Computed values

* 4H-SiC, Al_Si–Si_C complex, global-minimum configuration found for each charge state: r²SCAN (remark: not checked against measurements) relaxation volume in charge state +1 with the Fermi level at the valence band maximum 15.4 Å³, relaxation volume in charge state +1 with the Fermi level at the conduction band minimum 15.7 Å³, strain derivative of the defect formation energy, dE_f/dε, for biaxial tension in the (001) plane, q = +1, E_F at the VBM -653 meV/%, dE^f/dε under [100] uniaxial tension, charge state +1, E_F = E_V -261 meV/%
* monoclinic HfO2 in P21/c, Ca on Hf's site next to interstitial Cu, in its lowest form at each charge: DD-r2SCAN (remark: not checked against measurements) relaxation volume in charge state +1 with the Fermi level at the valence band maximum 12.3 Å³, relaxation volume in charge state +1 with the Fermi level at the conduction band minimum 13.6 Å³, strain derivative of the defect formation energy, dE_f/dε, for biaxial tension in the (001) plane, q = +1, E_F at the VBM -219 meV/%, dE^f/dε under [100] uniaxial tension, charge state +1, E_F = E_V -122 meV/%